- the reaction MoCp(CO)2(NO)(g) + 29/10 CH3OH(g) → Mo(s) + 4/5 CpH(g) + 59/10 HCHO(g) + 1/2 N2(g): RPBE//rev-vdW-DF2 (remark: this method missed its lab check, putting depositions too far uphill) reaction energy (electronic) 3.76 eV, reaction free energy at 200 °C with each gas at 1 bar 0.92 eV, reaction free energy at 300 °C with each gas at 1 bar 0.44 eV, reaction free energy at 400 °C with each gas at 1 bar -0.04 eV
- reaction Ni(EtCp)2(g) + 5 chd(g) → Ni(s) + 2 EtCpH(g) + 5 C6H6(g) + 4 H2(g), EtCpH: 1-ethylcyclopentadiene, chd: 1,3-cyclohexadiene: optB88-vdW//rev-vdW-DF2 (remark: this method missed its lab check, putting depositions too far uphill) reaction energy (electronic) -2.02 eV, reaction free energy at 200 °C with each gas at 1 bar -5.68 eV, reaction free energy at 300 °C with each gas at 1 bar -6.26 eV, reaction free energy at 400 °C with each gas at 1 bar -6.86 eV
- reaction WCl5(g) + 5/2 CH3OH(g) → W(s) + 5/2 HCHO(g) + 5 HCl(g): r2SCAN+rVV10//rev-vdW-DF2 (remark: this method missed its lab check, putting depositions too far uphill) reaction energy (electronic) 4.09 eV, reaction free energy at 200 °C with each gas at 1 bar 0.94 eV, reaction free energy at 300 °C with each gas at 1 bar 0.43 eV, reaction free energy at 400 °C with each gas at 1 bar -0.09 eV
- the reaction CoCp2(g) + 10 H2O2(g) → Co(s) + 10 CO2(g) + 15 H2(g): r2SCAN+rVV10//rev-vdW-DF2 (remark: this method missed its lab check, putting depositions too far uphill) reaction energy (electronic) -26.85 eV, reaction free energy at 200 °C with each gas at 1 bar -37.27 eV, reaction free energy at 300 °C with each gas at 1 bar -38.87 eV, reaction free energy at 400 °C with each gas at 1 bar -40.48 eV
- Ir(CH2CHCH2)(CO)3(g) + 3 O2(g) → Ir(s) + 3 CO2(g) + 3 CO(g) + 5/2 H2(g): optB88-vdW//rev-vdW-DF2 (remark: this method missed its lab check, putting depositions too far uphill) reaction energy (electronic) -10.18 eV, reaction free energy at 200 °C with each gas at 1 bar -13.32 eV, reaction free energy at 300 °C with each gas at 1 bar -13.86 eV, reaction free energy at 400 °C with each gas at 1 bar -14.41 eV